First-principles data

ZrGaSb (space group Fdd2) | r2SCAN | resistivity times mean free path along worst axis: 20.1 ×10⁻¹⁶ Ω m²
LuNiGe3 (space group Cmmm) | r2SCAN | reflectance (450 nm): 52 % | reflectance (550 nm): 54 % | reflectance (633 nm): 57 % | reflectance (650 nm): 57 %
YScMg (space group P4/nmm) | r2SCAN | resistivity times mean free path along worst axis: 157 ×10⁻¹⁶ Ω m²
ScHf3S6 (space group C2/m) | r2SCAN | field gradient Vzz (Sc): 2.24 ×10²¹ V/m² | field gradient's asymmetry (Sc): 0.08 | quadrupole coupling size (Sc): 11.9 MHz | highest NQR line (Sc): 2.55 MHz